ωB97M-V//ωB97X-D3(BJ) gives the gas-phase dissociative ionization e⁻ + MnCp(CO)(PF3) → MnCp(PF3)⁺ + CO + 2 e⁻ (remark: not checked against measurements; a ground state's spin is unsure) a thermochemical threshold energy at 0 K of 7.10 eV.